{"formula": "LaAgSbF", "sg": "P4/nmm", "xc": "r2SCAN shifted to the HSE06 gap", "refractive index extrapolated to infinite wavelength": 4.13, "optical permittivity ε_opt": 17.1, "refractive index n (λ = 589 nm)": 4.42, "long-wavelength birefringence": 1.021, "birefringence at a wavelength of 589 nm": 0.705, "threshold energy for direct absorption of 1 per micrometer [eV]": 0.26}
{"formula": "Cr1 F1 Fe1 O4", "sg": "C2/c", "xc": "r2SCAN+U shifted to the HSE06 gap", "refractive index extrapolated to infinite wavelength": 2.18, "optical permittivity ε_opt": 4.77, "refractive index n (λ = 589 nm)": 2.33, "long-wavelength birefringence": 0.163, "birefringence at a wavelength of 589 nm": 0.213, "Abbe number (νd)": 9.7}
{"formula": "Br3 I1 Tl4", "sg": "Cmmm", "xc": "r2SCAN+rVV10 shifted to the HSE06 gap", "refractive index extrapolated to infinite wavelength": 2.26, "optical permittivity ε_opt": 5.10, "refractive index n (λ = 589 nm)": 2.41, "long-wavelength birefringence": 0.003, "birefringence at a wavelength of 589 nm": 0.004, "threshold energy for direct absorption of 1 per micrometer [eV]": 2.76}
{"formula": "C18H17Cl2NO5", "sg": "P1", "xc": "r2SCAN+rVV10 shifted to the HSE06 gap", "refractive index extrapolated to infinite wavelength": 1.74, "optical permittivity ε_opt": 3.04, "refractive index n (λ = 589 nm)": 1.79, "long-wavelength birefringence": 0.205, "birefringence at a wavelength of 589 nm": 0.248, "threshold energy for direct absorption of 1 per micrometer [eV]": 3.49}